Formula; Space group; System; Functional; Result
θ-aluminum oxide (100) surface; C2/m, no. 12; 17.4 Å film; DFT (LDA); VBM depth below vacuum 7.2 eV
clinopyroxene MgGeO3; C2/c; (001) surface, 7.7 Å film; HSE06@PBE; E_vac − E_CBM 4.3 eV
Zn6S2Se3Te; Pm; Cl substituting for Se (site 3 of 3), 1 in 6; DFT-r2SCAN; ΔE_sub 1.4 eV
tetragonal CdCu2SiSe4; I-4, no. 82; Ag at the Cd position, 1 in 4; DFT-PBEsol; "calculated widest gap in the density of states around EF 0.421 eV; calculated gap between the highest occupied and lowest unoccupied levels 0.000 eV"